{"compound": "C", "space_group": "Fd-3m", "system": "Si on C's site next to a vacancy of C, charge +1, spin 1/2, about C2h symmetry, nucleus: C with 3 C at 1.52 to 1.54 Å and 1 Si at 1.98 Å, with the most spin, mean of 2 alike", "method": "HSE06", "principal ¹³C hyperfine value (smallest in size) [MHz]": 48.1, "principal ¹³C hyperfine value (middle in size) [MHz]": 49.1, "principal ¹³C hyperfine value (largest in size) [MHz]": 117, "core-polarization part of the isotropic ¹³C hyperfine coupling [MHz]": -25.5}